Simulation summary

Within optB88-vdW, orthorhombic Ir10MoV (space group No. 44) is found to have a N(E) within ~0.4 eV of EF of 0.863 states/eV per atom.

Within OFR2, trigonal Al3Ni2Ru4Ti3 (space group No. 156) is found to have a N(E) within ~0.4 eV of EF of 0.517 states/eV per atom.

Within PBEsol, rhombohedral RuFeCa3Se8 (space group No. 160) is found to have a N(E) within ~0.4 eV of EF of 0.564 states/eV per atom, a near-EF spin polarization of -11.02 % and a largest local magnetic moment (spin contribution) of 2.644 Bohr magnetons.

hexagonal ReMo3S8 (space group No. 187) was studied in r²SCAN+D3(BJ), where its N(E) within ~0.4 eV of EF equals 0.301 states/eV per atom.

trigonal W3TaS7Te (space group No. 156) was studied in LDA, where its N(E) within ~0.4 eV of EF equals 0.208 states/eV per atom.

Within PBEsol, δ-MoN (space group P63mc) (at 20 GPa) is found to have a N(E) within ~0.4 eV of EF of 0.401 states/eV per atom.

Within HSE06, HfPdAu6 (space group C2/m) (C2/m order with 83% unlike pairs) is found to have a N(E) within ~0.4 eV of EF of 0.342 states/eV per atom.

Within PBEsol+SOC, U2RuGa8 (space group P4/mmm) (+2.4% uniaxial strain along [001]) (remark: not the ground state; doubtful) is found to have a N(E) within ~0.4 eV of EF of 1.173 states/eV per atom, a largest local magnetic moment (spin contribution) of 1.080 Bohr magnetons and a maximum absolute site-resolved orbital moment m_orb of 1.248 Bohr magnetons.

monoclinic Ge5C7 (space group No. 8) (-3.6% biaxial strain parallel to (001), zero out-of-plane strain) was studied in r2SCAN, where its N(E) within ~0.4 eV of EF equals 0.172 states/eV per atom and its average in-plane normal stress (+ tensile, − compressive) equals -18.01 GPa.

hexagonal SnGaCa (space group No. 194) was studied in r2SCAN (remark: doubtful), where its N(E) within ~0.4 eV of EF equals 0.145 states/eV per atom.

Within LDA, HfTi2N3 (space group C2/m) (+1% biaxial strain in the (010) plane) is found to have a N(E) within ~0.4 eV of EF of 0.399 states/eV per atom, an energy relative to the unstrained structure of 4.308 meV per atom and an average in-plane normal stress (+ tensile, − compressive) of 6.614 GPa.

Within r2SCAN, tetragonal AlCu2Ti (space group No. 123) (67% unlike-species pairs, P4/mmm ordering) is found to have a N(E) within ~0.4 eV of EF of 0.766 states/eV per atom and a configurational energy (Fm-3m ordering taken as zero) of 146.9 meV per atom.

Within LDA, hexagonal Pu (space group No. 176) (remark: doubtful) is found to have a N(E) within ~0.4 eV of EF of 3.030 states/eV per atom, a near-EF spin polarization of 42.79 % and a largest local magnetic moment (spin contribution) of 2.781 Bohr magnetons.

tetragonal Al3Ru4Nb (space group No. 139) was studied in PBEsol, where its N(E) within ~0.4 eV of EF equals 0.540 states/eV per atom, its GH equals 112.9 GPa, its isotropic Young's modulus in the Voigt–Reuss–Hill (VRH) scheme equals 291.5 GPa, its highest zone-center phonon frequency of the computed cell equals 353.6 cm⁻¹, its configurational energy (P4/mmm ordering taken as zero) equals 17.58 meV per atom and its νH equals 0.291.

trigonal SnAl2SrBa2S9 (space group No. 164) was studied in optB88-vdW, where its N(E) within ~0.4 eV of EF equals 0.554 states/eV per atom.

orthorhombic Al7Cu2Pt5 (space group No. 65) (biaxially strained by -0.8% in the (001) plane) was studied in SOGGA, where its N(E) within ~0.4 eV of EF equals 0.239 states/eV per atom and its average in-plane normal stress (+ tensile, − compressive) equals -1.565 GPa.

Within r2SCAN, trigonal ReMoNb2Se8 (space group No. 156) (biaxially strained by -2% in the (0001) plane) is found to have a N(E) within ~0.4 eV of EF of 0.530 states/eV per atom.

Within r2SCAN, Pd10CdGaAs2 (space group Pmmm) (+0.5% biaxial strain in the (100) plane) is found to have a N(E) within ~0.4 eV of EF of 0.295 states/eV per atom, an energy relative to the unstrained structure of 0.438 meV per atom and an average in-plane normal stress (+ tensile, − compressive) of 0.900 GPa.

Within r²SCAN+D3(BJ), monoclinic AgCuC8As6 (space group No. 8) is found to have a N(E) within ~0.4 eV of EF of 0.229 states/eV per atom.

tetragonal Mo5W2Ta (space group No. 139) was studied in r2SCAN, where its N(E) within ~0.4 eV of EF equals 0.456 states/eV per atom.

Within HSE06, PuB6 (space group P4/mmm) is found to have a N(E) within ~0.4 eV of EF of 0.156 states/eV per atom and a largest local magnetic moment (spin contribution) of 5.201 Bohr magnetons.

orthorhombic Al3RuNi (space group No. 63) was studied in PBEsol, where its N(E) within ~0.4 eV of EF equals 0.495 states/eV per atom and its configurational energy (Cmmm ordering taken as zero) equals 19.15 meV per atom.

trigonal Al5GaN5Sb (space group No. 156) (biaxially strained by +2.25% in the (0001) plane) was studied in vdW-DF2, where its N(E) within ~0.4 eV of EF equals 0.098 states/eV per atom.

Mo3ReS6Te2 (space group Cm) (at 4 GPa) was studied in LDA, where its N(E) within ~0.4 eV of EF equals 0.250 states/eV per atom.